First-principles data

r²SCAN ΔSCF on r²SCAN+rVV10 geometries gives a surface Hf atom (bonded to 6 O, and to F of the adsorbate; 3.7 Å below the adsorbate-free surface's top heavy atom) beside intact adsorbed WF6 on amorphous HfO₂ with 6.7 F atoms/nm² (coverage 0.84 × 10¹⁴ cm⁻²) (remark: its lab check passed, but had no case like this; one small patch, and a learned potential made the glass; the surface is metastable, as it has a lower form; a bond of the surface opens; less sure for a transition metal in a compound) an EB(Hf 4f7/2) − EB(substrate Hf 4f7/2) of 0.36 eV, an initial-state contribution to the Hf 4f7/2 core-level shift relative to the substrate peak of 0.30 eV and a final-state contribution to the Hf 4f7/2 core-level shift relative to the substrate peak of 0.06 eV.